MACE-MPA-0 (machine-learned potential) predicts that Li2PbSn (P4/mmm, #123) (under uniaxial strain of -1.5% in the [110] direction) (remark: without LO-TO splitting) has a top optical phonon of 272 cm⁻¹. revPBE predicts that TiMoN2 (P-3m1, #164) (external pressure of 15 GPa) has a density of states within about 0.2 eV of the Fermi level of 0.251 states/eV per atom.